Computed values

InGaZnO4 quenched into the amorphous state at 270 K ps⁻¹, Ga atom (with a share of the trapped electrons; neighbours O at 1.91, 1.92 and 1.95 Å; nearest metal Ga at 2.54 Å; 4.11 Å from the defect) at an O vacancy holding one H (charge -1; as H on metal; the missing O was bonded to 1 In, 1 Ga and 2 Zn; nearest metals Ga at 1.9 Å, In at 2.2 Å, Zn at 2.2 Å, Zn at 2.7 Å and Zn at 3.6 Å)
functional: HSE06 ΔSCF on r2SCAN geometries
remark: not checked against measurements; a learned potential made the glass; it may ionize in a larger cell; metals trap two of the electrons, and in HSE06 such forms are almost never as stable as charge +1; without the cell's charged background, about 0.2 eV higher per unit of positive charge
ΔBE(Ga 2p) relative to the Ga mean in the defect-free film: -1.07 eV